Calculated properties

Crystal	Symmetry	System	Method	Remark	Calculated band gap [eV]	experiment
Tl3In(SO4)4F4	P-1	-	r²SCAN+rVV10	-	2.73	-
MgCd2BeS4	Pc	-	r²SCAN+rVV10	-	2.82	-
B2 CoAl	Pm-3m	-	r²SCAN	-	0.00	band gap 0 eV (metallic, no gap)
Ag2Au7Al3O6	C2/m	-	r²SCAN	-	0.00	-
RhZr2N2Se2	R-3m	-	r²SCAN	-	0.00	-
Ti3O3(AsO4)2	C2/c	-	HSE06	-	4.89	-
Ge6Si6PoS23	P1	-	r²SCANh	-	2.50	-
Pb8Zr7TcO24	R3	-	HSE06	-	3.24	-
AlNbBr8	Cmcm	-	HSE06	-	2.43	-
Cd2Zn2PSe2Br	P-3m1	-	HSE06	-	1.34	-
Th3CO4	R-3m	-	DD-RSH-CAM with spin-orbit coupling	-	2.43	-
ordered Sn0.25Ge0.5Si0.25	Pna21	-	HSE06	-	0.92	-
ordered Ba0.5Sr1.5TiGeO6	Pn-3m	-	HSE06	-	4.41	-
SrO2	C2/c	-	HSE06	-	5.15	-
RbKPdTeO5	P21/m	-	HSE06	-	3.45	-
KCaReO5	P4/nmm	-	r²SCAN	-	2.26	-
AlV(P2O7)2	P-1	-	HSE06	-	2.74	-
CaPd3AlSi	P-6m2	-	r²SCAN	-	0.00	-
NaCa2Nd5Al4O16	Pmm2	-	GW (G0W0 from r²SCAN)	4f levels left out	4.94	-
Gd3TiO6	Ia-3	-	HSE06	-	2.04	-
SnGe2S5	P41212	-	PBEsol	-	1.71	-
ordered Sn0.5Ge0.5Se2	I-4	start: r²SCAN	GW (G0W0 from r²SCAN)	-	2.53	-
Li4Mg2GeSe2	I-4m2	-	r²SCANh	-	1.32	-
BiScO2(OH)2	Cm	-	r²SCAN+D4	-	2.36	-